With r²SCAN+rVV10, we obtain for a surface Hf atom (bonded to 5 O and N, and to O of the adsorbate; 1.3 Å below the adsorbate-free surface's top heavy atom) beside reacted W(CO)6 (turned into C6H2NO6W (with NH2 from the slab, on Hf)) on aminated m-HfO2(001) surface with bridging NH2 and bridging OH coverages of 3.8 and 3.8 nm⁻², respectively (surface coverage 0.95 nm⁻²) (remark: the surface is metastable, as it has a lower form; other products may be lower) a d_min(Hf–O) of 1.99 angstrom, a longest Hf–O bond length of 2.24 angstrom, a d_Hf-N of 2.20 angstrom and a bond length between surface Hf and adsorbate O of 2.57 angstrom.